Calculated properties

According to r²SCAN, RuTi<sub>5</sub> (P4/mmm) has a formation energy from the elements of -0.23 eV atom⁻¹.
At the r2SCAN+rVV10 level, Fr2GaAlSe4 (C2) shows a formation energy from the elements of -1.24 eV atom⁻¹.
At the r²SCAN level, IrBiS (P2<sub>1</sub>3) shows a formation energy from the elements of -0.34 eV atom⁻¹.
According to r²SCAN, ScCu<sub>2</sub>GdO<sub>4</sub> (P-3m1) has a formation energy from the elements of -2.48 eV atom⁻¹.
According to r²SCAN, AlAuCuZr (P-6m2) has a formation energy from the elements of -0.51 eV atom⁻¹.
At the r2SCAN+U level, Cr<sub>4</sub>OF<sub>11</sub> (P1) shows a formation energy from the elements of -2.89 eV atom⁻¹.
According to r2SCAN+U+rVV10, CoCs<sub>2</sub>I<sub>5</sub> (I4mm) has a formation energy from the elements of -0.95 eV atom⁻¹.
At the r²SCAN level, Co<sub>2</sub>Mg<sub>9</sub>Y<sub>6</sub> (Pnnm) shows a formation energy from the elements of -0.11 eV atom⁻¹.
According to r²SCAN, AuPdCaSr (Amm2) has a formation energy from the elements of -0.75 eV atom⁻¹.
According to r2SCAN+rVV10, Rb4BrClF2 (Imma) has a formation energy from the elements of -2.48 eV atom⁻¹.
At the r2SCAN+rVV10 level, CdKCsI<sub>4</sub> (P2<sub>1</sub>/m) shows a formation energy from the elements of -1.31 eV atom⁻¹.
According to r²SCAN, Sn<sub>2</sub>Zn<sub>2</sub>La (Cmcm) has a formation energy from the elements of -0.41 eV atom⁻¹.
At the r²SCAN level, RuY<sub>3</sub>N (Cmcm) shows a formation energy from the elements of -0.87 eV atom⁻¹.
According to r2SCAN+rVV10, orthorhombic PdI2O6 (No. 61) has a formation energy from the elements of -0.35 eV atom⁻¹.
According to r²SCAN, NpAcNa<sub>2</sub>O<sub>6</sub> (P2<sub>1</sub>/c) has a formation energy from the elements of -2.76 eV atom⁻¹.
At the r²SCAN level, PtNi<sub>3</sub> (Pmm2) shows a formation energy from the elements of -0.01 eV atom⁻¹.
According to r²SCAN, In<sub>4</sub>Au<sub>2</sub>Yb (P2<sub>1</sub>/m) has a formation energy from the elements of -0.49 eV atom⁻¹.
At the r²SCAN level, Pb<sub>4</sub>Rb<sub>2</sub>O<sub>7</sub> (P-1) shows a formation energy from the elements of -1.27 eV atom⁻¹.
At the r2SCAN+rVV10 level, EuCsS<sub>2</sub> (P6<sub>3</sub>/mmc) shows a formation energy from the elements of -1.86 eV atom⁻¹.
According to r²SCAN, Rh<sub>4</sub>VMg<sub>3</sub> (P4/mmm) has a formation energy from the elements of -0.50 eV atom⁻¹.
According to r²SCAN, Ca5Au2Sn (I4/mcm) has a formation energy from the elements of -0.74 eV atom⁻¹.
At the r²SCAN level, Sr4Pd5P5 (Cmcm) shows a formation energy from the elements of -1.06 eV atom⁻¹.
According to r²SCAN, Zr<sub>2</sub>Ge (I4/mcm) has a formation energy from the elements of -0.81 eV atom⁻¹.
At the r²SCAN level, AgPbSeF (P4/nmm) shows a formation energy from the elements of -1.17 eV atom⁻¹.
According to r2SCAN+rVV10, C<sub>30</sub>H<sub>28</sub>S<sub>2</sub> (P-1) has a formation energy from the elements of 0.04 eV atom⁻¹.
According to r²SCAN, Ag3Zn3Ga2 (C2/m) has a formation energy from the elements of 0.02 eV atom⁻¹.
At the r²SCAN level, Mg<sub>5</sub>SrP<sub>4</sub> (P-3m1) shows a formation energy from the elements of -0.96 eV atom⁻¹.
According to r²SCAN, ZnPd<sub>2</sub>Y (P6<sub>3</sub>/mmc) has a formation energy from the elements of -0.82 eV atom⁻¹.
At the r²SCAN level, AlZn<sub>2</sub>Cu<sub>4</sub>Sc (R-3m) shows a formation energy from the elements of -0.18 eV atom⁻¹.
At the r2SCAN+rVV10 level, NpBaRb<sub>2</sub>S<sub>4</sub> (P2/m) shows a formation energy from the elements of -1.87 eV atom⁻¹.
At the r²SCAN level, Ga<sub>4</sub>AuCu<sub>3</sub>Sr<sub>2</sub> (P-4m2) shows a formation energy from the elements of -0.38 eV atom⁻¹.
At the r²SCAN level, AlMn<sub>2</sub>Si (I4/mmm) shows a formation energy from the elements of -0.31 eV atom⁻¹.